Relaxed structures from a DFT study of interstitial F at the In core of the 30° Shockley partial in InP (F-43m)

They can include metastable forms and reference structures, such as a clean host or a free molecule. Learned potentials proposed many of the starting structures, and made any amorphous part.

The defect in the dipole's cell (FIn288P288), relaxed in r2SCAN:
577
Lattice="22.3452 -20.4671 0.9988 21.172 20.4671 -0.9253 0 0 16.707" pbc="T T T"
P 13.006 9.787 -0.404
In 27.548 7.221 -0.256
P 27.514 9.775 -0.258
In 15.435 10.624 -0.274
In 29.91 10.638 -0.348
P 17.895 6.385 -0.228
P 25.145 6.372 -0.197
In 20.312 7.226 -0.192
P 20.285 9.781 -0.208
In 22.697 10.628 -0.203
P 15.469 13.188 -0.248
P 22.699 13.184 -0.163
In 17.894 14.035 -0.171
In 25.105 14.035 -0.199
In 25.215 3.817 -0.135
P 17.968 16.594 -0.077
P 25.13 16.59 -0.114
In 20.392 17.466 -0.055
In 15.858 0.44 0.035
In 22.946 0.413 0.019
P 13.521 -0.482 0.142
In 27.988 -2.991 0.245
In 13.549 -3.035 0.295
P 30.528 -7.233 0.395
P 32.982 -3.754 0.389
In 11.177 -6.566 0.485
In 32.95 -6.339 0.492
P 11.226 -4.052 0.496
P 8.739 -7.288 0.618
In 6.347 -3.005 0.739
In 35.424 -2.932 0.85
P 6.392 -0.443 0.872
In 4.059 0.469 0.991
P 42.969 -0.443 1.102
In 40.582 0.426 1.174
P 4.406 3.003 1.244
P 35.613 -0.391 1.264
In 6.86 3.831 1.306
P 6.922 6.388 1.421
In 35.931 3.896 1.521
P 9.974 -0.638 1.637
P 35.972 6.443 1.56
In 9.361 7.202 1.619
P 11.892 2.92 1.719
P 33.524 3.135 1.696
In 31.132 7.314 1.719
P 31.127 9.852 1.736
In 11.796 10.664 1.668
In 14.303 3.822 1.846
P 14.245 6.379 1.764
P 28.758 6.392 1.831
P 16.656 9.781 1.823
In 26.31 10.628 1.838
In 28.813 3.835 1.899
P 21.525 6.376 1.903
In 16.669 7.223 1.852
In 23.934 7.223 1.891
P 23.904 9.779 1.882
In 19.076 10.627 1.881
P 19.095 13.186 1.919
P 26.305 13.183 1.875
In 21.509 14.041 1.936
P 31.264 -0.456 1.993
P 19.184 2.974 1.954
P 26.421 2.97 1.961
In 21.595 3.821 1.968
P 21.57 16.599 2.029
In 23.98 17.466 2.002
P 24.165 -0.445 2.114
In 12.244 0.41 2.145
In 19.348 0.426 2.132
In 26.557 0.417 2.085
P 16.949 -0.428 2.185
P 19.536 -17.482 2.299
In 21.944 -16.617 2.25
P 22.008 -14.06 2.336
In 24.425 -13.211 2.342
In 21.995 -6.394 2.341
P 21.926 -3.839 2.264
In 17.103 -2.98 2.3
In 24.337 -2.996 2.273
In 33.504 0.668 2.333
In 17.205 -13.187 2.398
P 24.446 -10.652 2.373
P 17.203 -10.635 2.427
In 19.612 -9.792 2.376
In 26.867 -9.81 2.418
P 26.855 -7.25 2.387
P 19.583 -7.237 2.359
In 14.754 -6.401 2.449
P 14.71 -3.846 2.409
P 29.229 -3.843 2.362
In 31.646 -2.959 2.404
In 29.277 -6.403 2.463
In 9.962 -3.101 2.48
P 31.728 -10.688 2.563
In 12.375 -9.809 2.57
P 12.357 -7.262 2.611
P 34.166 -7.225 2.606
In 7.532 -6.435 2.713
In 36.6 -6.406 2.826
P 7.559 -3.885 2.777
In 7.822 0.428 2.806
P 36.664 -3.843 2.916
In 39.111 -3.012 3.016
P 2.981 -0.442 3.102
P 39.367 -0.46 3.233
In 0.597 0.435 3.161
In 36.979 0.378 3.338
P 8.133 2.927 3.379
P 37.102 2.96 3.567
In 10.592 3.721 3.748
P 10.584 6.306 3.729
In 34.773 7.278 3.663
In 32.376 3.996 3.807
P 32.343 6.523 3.797
In 13.001 7.207 3.835
P 13.008 9.781 3.774
In 29.917 10.676 3.833
In 27.547 7.244 3.918
P 27.522 9.798 3.919
In 15.433 10.629 3.901
P 15.46 13.193 3.924
P 15.528 2.97 3.972
P 30.035 2.972 3.966
In 17.954 3.815 4.028
In 25.208 3.827 4.039
P 17.889 6.373 3.953
P 25.147 6.381 3.98
In 20.308 7.221 3.988
P 20.288 9.779 3.971
In 22.701 10.631 3.976
P 22.716 13.191 4.015
In 17.885 14.035 4.009
In 25.125 14.051 3.98
In 30.119 0.393 4.115
P 22.811 2.97 4.065
P 17.95 16.594 4.108
P 25.19 16.612 4.064
In 20.371 17.461 4.125
P 27.732 -0.452 4.202
P 20.576 -0.44 4.21
In 15.662 0.425 4.237
In 22.965 0.419 4.191
P 23.135 -17.475 4.336
In 25.556 -16.613 4.341
In 20.718 -2.991 4.348
In 18.323 -16.624 4.393
P 25.631 -14.056 4.435
In 20.801 -13.207 4.429
P 23.208 -7.244 4.437
P 18.318 -3.841 4.381
P 25.561 -3.848 4.38
In 27.977 -2.996 4.422
P 13.223 -0.435 4.37
P 18.392 -14.063 4.472
In 28.056 -13.211 4.501
P 20.814 -10.648 4.462
P 28.092 -10.648 4.518
In 16.004 -9.795 4.526
In 23.229 -9.801 4.457
P 15.976 -7.246 4.52
In 18.379 -6.394 4.45
In 25.627 -6.405 4.464
P 32.991 -3.733 4.545
In 13.477 -2.984 4.476
P 13.603 -10.649 4.622
In 30.52 -9.801 4.631
P 30.533 -7.226 4.569
In 11.114 -6.352 4.672
In 32.952 -6.321 4.661
P 11.059 -3.763 4.691
P 8.73 -7.244 4.798
In 6.434 -3.001 4.91
In 35.458 -2.977 5.012
P 6.736 -0.442 5.001
In 4.292 0.426 5.141
In 33.593 0.661 5.132
P 42.891 -0.447 5.287
In 40.509 0.429 5.358
P 4.444 2.981 5.414
P 35.836 -0.472 5.468
In 6.884 3.814 5.464
P 6.933 6.377 5.585
In 35.958 3.906 5.667
P 35.981 6.45 5.736
In 9.365 7.202 5.787
In 11.796 10.665 5.839
P 11.842 2.884 5.926
P 33.57 3.113 5.858
P 14.231 6.358 5.947
In 31.126 7.321 5.89
P 31.125 9.858 5.91
In 14.273 3.792 6.035
In 28.802 3.841 6.024
P 28.753 6.398 5.999
In 16.657 7.214 6.027
P 16.65 9.776 5.998
In 26.309 10.623 6.019
P 19.191 2.974 6.13
P 26.412 2.972 6.131
In 21.6 3.82 6.147
P 21.527 6.375 6.081
In 23.936 7.221 6.07
P 23.903 9.776 6.061
In 19.071 10.625 6.057
P 19.094 13.186 6.094
P 26.299 13.176 6.061
In 21.509 14.043 6.108
P 31.473 -0.379 6.192
P 21.572 16.602 6.197
In 23.983 17.477 6.161
P 16.969 -0.437 6.284
P 24.14 -0.448 6.302
In 19.362 0.424 6.274
In 26.522 0.419 6.264
In 21.93 -16.614 6.427
P 19.52 -17.481 6.468
P 22.003 -14.057 6.512
In 24.418 -13.2 6.519
P 24.447 -10.642 6.548
P 19.582 -7.236 6.543
In 21.994 -6.395 6.522
P 14.71 -3.855 6.536
P 21.924 -3.841 6.451
P 29.258 -3.818 6.53
In 17.102 -2.987 6.457
In 24.335 -2.998 6.453
In 17.213 -13.183 6.572
P 17.205 -10.632 6.611
In 19.614 -9.79 6.557
In 26.87 -9.8 6.597
P 26.866 -7.238 6.562
In 14.759 -6.408 6.605
In 29.29 -6.384 6.636
In 31.676 -2.912 6.565
In 12.102 0.4 6.566
P 31.729 -10.689 6.736
In 12.375 -9.815 6.7
P 12.36 -7.269 6.699
P 34.164 -7.226 6.774
In 7.527 -6.45 6.912
In 9.927 -3.099 6.92
In 36.599 -6.418 7.011
P 7.528 -3.904 7.002
P 36.659 -3.858 7.108
In 39.099 -3.006 7.203
P 2.996 -0.427 7.194
In 7.682 0.447 7.232
In 0.599 0.435 7.286
P 39.344 -0.454 7.452
In 36.975 0.45 7.55
P 8.09 2.965 7.581
P 9.931 -0.629 7.747
P 37.118 3.003 7.739
In 34.766 7.299 7.83
In 10.562 3.742 7.943
In 32.337 3.969 7.903
P 10.575 6.322 7.908
P 13.006 9.788 7.949
P 32.347 6.501 7.952
In 12.997 7.213 8.012
In 29.91 10.638 8.022
P 15.556 2.973 8.145
P 29.997 3.009 8.121
P 17.895 6.386 8.127
In 27.547 7.224 8.1
P 20.285 9.781 8.148
P 27.514 9.777 8.1
In 15.435 10.627 8.08
P 15.466 13.192 8.106
In 30.116 0.457 8.179
P 22.812 2.966 8.247
In 17.968 3.834 8.2
In 25.215 3.819 8.221
P 25.145 6.373 8.161
In 20.312 7.226 8.163
In 22.697 10.628 8.152
P 22.699 13.184 8.192
In 17.89 14.041 8.185
In 25.105 14.035 8.158
P 25.131 16.59 8.242
P 27.753 -0.445 8.342
P 17.96 16.602 8.285
In 20.387 17.469 8.301
P 20.541 -0.432 8.398
In 15.858 0.441 8.39
In 22.945 0.414 8.385
P 23.134 -17.476 8.504
In 25.56 -16.616 8.501
In 20.703 -2.984 8.526
P 13.521 -0.481 8.496
In 18.347 -16.613 8.574
P 18.398 -14.056 8.65
P 25.631 -14.059 8.6
In 20.806 -13.202 8.609
P 20.82 -10.645 8.64
In 23.234 -9.798 8.636
P 23.216 -7.241 8.613
In 18.366 -6.387 8.629
In 25.633 -6.399 8.638
P 18.297 -3.831 8.561
P 25.575 -3.842 8.554
In 13.549 -3.035 8.649
In 27.993 -2.991 8.587
In 28.061 -13.225 8.668
P 28.091 -10.659 8.692
In 15.989 -9.787 8.702
P 15.957 -7.233 8.7
P 30.527 -7.233 8.745
P 32.976 -3.758 8.712
P 13.576 -10.617 8.798
In 30.517 -9.809 8.805
In 11.177 -6.566 8.841
In 32.949 -6.344 8.836
P 11.226 -4.051 8.851
P 8.739 -7.287 8.979
In 6.347 -3.005 9.095
In 35.419 -2.987 9.179
P 6.392 -0.443 9.228
In 4.059 0.469 9.349
P 42.942 -0.438 9.464
In 40.546 0.426 9.542
P 35.687 -0.438 9.578
P 4.406 3.003 9.6
In 6.86 3.831 9.66
In 35.961 3.915 9.833
P 6.922 6.388 9.775
P 35.974 6.455 9.902
P 9.974 -0.638 9.992
In 33.469 0.671 9.969
P 33.537 3.18 9.969
In 9.361 7.202 9.972
In 11.795 10.665 10.02
P 11.892 2.92 10.073
P 14.244 6.381 10.118
In 31.154 7.276 10.077
P 31.135 9.822 10.094
In 14.302 3.823 10.2
In 28.817 3.837 10.229
P 28.765 6.391 10.184
In 16.668 7.225 10.206
In 23.934 7.224 10.247
P 16.654 9.785 10.178
P 23.904 9.779 10.238
In 19.074 10.63 10.235
In 26.31 10.627 10.195
P 26.306 13.182 10.231
P 31.265 -0.477 10.282
P 19.185 2.974 10.309
P 26.429 2.967 10.313
In 21.595 3.822 10.324
P 21.525 6.376 10.258
P 19.093 13.189 10.273
In 21.507 14.043 10.29
In 26.587 0.415 10.445
P 21.567 16.601 10.383
In 23.978 17.467 10.356
P 16.948 -0.428 10.54
P 24.187 -0.441 10.472
In 12.245 0.41 10.499
In 19.347 0.426 10.489
In 21.937 -16.618 10.606
P 21.931 -3.836 10.618
In 24.344 -2.993 10.627
P 19.525 -17.481 10.654
P 22.005 -14.061 10.689
In 17.21 -13.182 10.746
In 24.423 -13.211 10.695
P 24.446 -10.651 10.726
In 19.614 -9.789 10.729
P 19.586 -7.235 10.712
P 26.858 -7.248 10.739
In 21.997 -6.391 10.694
P 29.236 -3.84 10.71
In 17.102 -2.981 10.654
In 31.663 -2.985 10.742
P 17.204 -10.632 10.778
In 26.867 -9.809 10.771
In 14.753 -6.404 10.802
In 29.28 -6.403 10.815
P 14.71 -3.849 10.763
In 9.963 -3.102 10.835
P 31.727 -10.687 10.916
In 12.376 -9.817 10.922
P 12.358 -7.269 10.965
P 34.162 -7.223 10.956
In 7.533 -6.435 11.072
P 7.56 -3.885 11.133
In 36.597 -6.406 11.183
In 7.824 0.429 11.16
P 36.649 -3.838 11.276
In 39.093 -2.996 11.372
P 2.972 -0.44 11.456
In 0.586 0.435 11.515
P 39.278 -0.435 11.594
In 36.883 0.445 11.726
P 8.134 2.928 11.732
P 37.076 3.003 11.924
In 34.774 7.264 12.016
F 33.525 0.76 12.086
In 10.593 3.722 12.102
In 32.39 3.889 12.15
P 10.585 6.308 12.082
P 32.366 6.439 12.148
P 13.007 9.784 12.128
In 13.001 7.209 12.189
In 29.925 10.661 12.186
P 15.527 2.969 12.325
P 30.028 2.977 12.315
P 17.888 6.373 12.306
P 25.151 6.38 12.333
In 20.306 7.221 12.341
In 27.552 7.238 12.273
P 20.287 9.779 12.324
P 27.525 9.792 12.273
In 15.431 10.633 12.256
In 22.7 10.632 12.329
P 15.456 13.199 12.282
In 25.124 14.051 12.333
In 30.201 0.427 12.433
P 22.817 2.969 12.418
In 17.952 3.816 12.382
In 25.216 3.825 12.391
P 22.715 13.191 12.367
In 17.881 14.041 12.36
P 25.191 16.612 12.416
In 22.975 0.418 12.545
P 17.942 16.602 12.457
In 20.365 17.464 12.477
P 20.583 -0.439 12.563
P 27.803 -0.443 12.551
In 15.66 0.424 12.591
P 23.13 -17.475 12.69
In 18.32 -16.618 12.749
In 25.552 -16.612 12.695
P 18.319 -3.842 12.735
P 25.573 -3.842 12.733
In 20.72 -2.99 12.701
P 13.222 -0.437 12.723
P 18.387 -14.058 12.826
P 25.628 -14.056 12.788
In 20.8 -13.205 12.783
P 20.814 -10.646 12.816
In 23.23 -9.799 12.811
P 23.211 -7.24 12.79
In 18.378 -6.395 12.803
In 25.631 -6.401 12.817
In 13.477 -2.986 12.829
In 27.991 -2.993 12.775
In 28.055 -13.212 12.855
P 28.09 -10.649 12.871
In 16.002 -9.8 12.88
P 15.975 -7.25 12.873
P 30.529 -7.227 12.924
P 32.977 -3.738 12.908
P 13.601 -10.662 12.975
In 30.518 -9.804 12.984
In 11.114 -6.357 13.026
In 32.95 -6.332 13.018
P 11.059 -3.768 13.044
P 8.733 -7.256 13.151
In 6.434 -2.999 13.263
In 35.438 -2.999 13.382
P 6.736 -0.44 13.353
In 4.293 0.428 13.491
P 42.867 -0.442 13.636
In 40.478 0.431 13.704
P 4.444 2.982 13.766
In 6.884 3.815 13.817
P 35.821 -0.482 13.875
P 6.933 6.378 13.938
In 35.978 3.927 14.057
P 35.982 6.465 14.102
In 9.365 7.202 14.14
In 33.616 0.668 14.195
In 31.147 7.284 14.234
In 11.795 10.666 14.195
P 11.842 2.884 14.279
P 33.569 3.176 14.29
P 14.231 6.358 14.3
P 31.132 9.827 14.257
In 14.273 3.792 14.388
In 28.808 3.837 14.397
P 21.527 6.375 14.432
P 28.761 6.391 14.352
In 16.657 7.214 14.38
In 23.936 7.221 14.421
P 16.65 9.776 14.35
P 23.903 9.776 14.413
In 19.071 10.625 14.408
In 26.309 10.621 14.369
P 19.094 13.186 14.442
P 26.299 13.174 14.412
P 19.192 2.973 14.481
P 26.419 2.967 14.482
In 21.601 3.82 14.497
In 21.509 14.043 14.459
P 21.573 16.602 14.544
In 23.983 17.478 14.511
P 16.969 -0.438 14.636
P 24.164 -0.445 14.649
P 31.392 -0.427 14.593
In 19.362 0.424 14.623
In 26.555 0.414 14.61
P 19.508 -17.48 14.825
In 21.922 -16.614 14.78
P 21.928 -3.838 14.803
In 17.101 -2.989 14.809
In 24.34 -2.996 14.806
P 21.999 -14.057 14.865
In 17.217 -13.177 14.931
In 24.415 -13.201 14.873
P 24.445 -10.643 14.902
In 19.616 -9.788 14.911
P 19.584 -7.234 14.897
P 26.862 -7.241 14.917
In 21.996 -6.393 14.875
P 14.71 -3.858 14.889
P 29.249 -3.827 14.892
In 12.101 0.4 14.919
P 17.206 -10.628 14.966
In 26.868 -9.803 14.951
In 14.758 -6.411 14.959
In 29.286 -6.393 14.995
In 31.676 -2.966 14.958
P 31.728 -10.688 15.09
In 12.375 -9.823 15.054
P 12.36 -7.277 15.052
P 34.161 -7.223 15.135
In 7.527 -6.45 15.26
In 9.927 -3.099 15.272
In 36.597 -6.413 15.373
P 7.528 -3.905 15.353
P 36.649 -3.852 15.481
P 2.997 -0.426 15.541
In 39.093 -3.009 15.559
In 0.601 0.436 15.625
In 7.682 0.448 15.584
P 39.34 -0.456 15.814
P 8.09 2.966 15.933
In 36.978 0.45 15.979
P 9.931 -0.629 16.099
P 37.115 3.007 16.124
In 34.764 7.3 16.204
In 10.562 3.742 16.296
P 10.575 6.322 16.261
P 32.345 6.505 16.329
In 32.331 3.973 16.364
In 12.997 7.213 16.365
P 15.557 2.973 16.497
P 29.991 3.005 16.495
In 30.12 0.457 16.621
P 22.813 2.966 16.597
In 17.968 3.834 16.552
P 20.542 -0.433 16.745
P 27.751 -0.445 16.709
P 23.135 -17.476 16.852
In 18.345 -16.611 16.938
In 25.56 -16.616 16.852
P 18.297 -3.831 16.913
P 25.571 -3.843 16.909
In 20.703 -2.984 16.878
P 18.397 -14.054 17.008
P 25.631 -14.059 16.953
In 20.806 -13.202 16.964
In 28.061 -13.225 17.021
P 28.091 -10.659 17.045
P 20.82 -10.645 16.994
In 23.234 -9.799 16.99
P 23.214 -7.242 16.967
In 18.365 -6.387 16.982
In 25.631 -6.4 16.994
In 15.988 -9.787 17.06
P 15.957 -7.233 17.054
P 13.576 -10.616 17.156
In 30.517 -9.809 17.161
